Calculations on an atomically thin sheet of 2H-tin disulfide (1L) with LDA (VWN) yield a theoretical energy band gap of 1.4 eV. As measured, SnS2 (P-3m1) has a band gap of 2.27 eV (monolayer).